Calculated properties

lithium cobalt silicide (Li2CoSi2) (R-3m, #166) / a learned potential, on a structure that the potential relaxed and DFT didn't / volume after relaxation with a machine-learning interatomic potential instead of DFT 11.49 Å³/atom / ΔEf with both energy and relaxation from an ML potential instead of DFT -0.318 eV atom⁻¹ / MLIP energy above competing phases (MLIP-relaxed structure, no DFT relaxation) 63 meV atom⁻¹
potassium iron iodide (KFeI4) (P4/nbm, #125) / a learned potential, on a structure that the potential relaxed and DFT didn't / volume after relaxation with a machine-learning interatomic potential instead of DFT 41.19 Å³/atom / ΔEf with both energy and relaxation from an ML potential instead of DFT -0.770 eV atom⁻¹ / MLIP energy above competing phases (MLIP-relaxed structure, no DFT relaxation) 20 meV atom⁻¹